Q: What does rev-vdW-DF2//r²SCAN+rVV10 give for atomic S adsorbed on α-cristobalite SiO2(101) with 2.4 OSiMe3 and 2.4 OH per nm² (coverage 0.61 per nm², reacted: CH3S (with CH3 from the surface, on Si)) (remark: not checked against measurements; one of several forms of this termination; other products may be lower)?
A: The E_ads for reactive adsorption from the gas phase (negative if exothermic) is -3.33 eV.